First-principles data

- orthorhombic HfO2 (Pca2_1), fluorine substituting for oxygen, charge 0, spin 1/2, on the O site with 3 Hf at a mean 2.10 Å, about C1 symmetry, nucleus: Hf with 7 O at 2.07 to 2.19 Å, 3.3 Å from the atom with the most spin: HSE06 (remark: hardly checked against measurements for such a metal; this charge is never the stable one; the electron may be partly the host's own; the orbital term is left out, and may be large; the isotropic part lacks core polarization) hafnium-177 hyperfine interaction tensor eigenvalue closest to zero -5.74 MHz, hafnium-177 hyperfine interaction tensor eigenvalue with the middle absolute value -11.7 MHz, ¹⁷⁷Hf A-tensor eigenvalue of largest magnitude -12.7 MHz